HSE06+D3(BJ)//r²SCAN+rVV10 predicts that a 4-atom Re cluster on β-Si3N4(10-10) with 4.5 NH2 and 4.5 NH per nm² (lowest form found, unreacted with the surface) (remark: the same calculation in r2SCAN+rVV10 missed its lab check; may include a change of the surface itself; rests on an intact structure that is metastable against reacting with the surface) has a binding energy per atom relative to isolated adatoms (positive = bound) of 2.99 eV, a per-atom atomization energy of the supported cluster, to free atoms and the bare surface of 3.75 eV and an E_2 + E_2 − EN (adsorbed clusters, N the total number of atoms) of 5.25 eV.
DFT-PBEsol predicts that Zn_4/m-HfO2(-111) with 2.3 terminal OH/nm² and 2.3 bridging OH/nm² (putative global minimum, unreacted with the surface) (remark: the same calculation in r2SCAN+rVV10 missed its lab check) has a binding energy per atom relative to isolated adatoms (positive = bound) of 0.26 eV, a ΔE for detaching one adatom to infinite separation on the surface of 0.72 eV, an E_form per atom (vs. bulk metal) of 1.00 eV, a per-atom atomization energy of the supported cluster, to free atoms and the bare surface of 0.58 eV and an E_2 + E_2 − EN (adsorbed clusters, N the total number of atoms) of 0.80 eV.
rev-vdW-DF2 predicts that a 6-atom Re cluster on bare rutile TiO2(110) (lowest form found, unreacted with the surface) (remark: the same calculation in r2SCAN+rVV10 missed its lab check; rests on an intact structure that is metastable against reacting with the surface; a cluster changed between flat and heaped in this method; depends on the slab's thickness) has a binding energy per atom relative to isolated adatoms (positive = bound) of 2.38 eV, a ΔE for detaching one adatom to infinite separation on the surface of 3.11 eV and an E_4 + E_2 − EN (adsorbed clusters, N the total number of atoms) of 3.55 eV.
RPBE predicts that a 5-atom niobium nucleus on clean θ-TaN(0001) (Ta-terminated) (putative global minimum, unreacted with the surface) (remark: the same calculation in r2SCAN+rVV10 missed its lab check) has a binding energy per atom relative to isolated adatoms (positive = bound) of 0.50 eV, a ΔE for detaching one adatom to infinite separation on the surface of 0.47 eV, an E_form per atom (vs. bulk metal) of 0.28 eV, a per-atom atomization energy of the supported cluster, to free atoms and the bare surface of 6.10 eV and an E_3 + E_2 − EN (adsorbed clusters, N the total number of atoms) of 0.34 eV.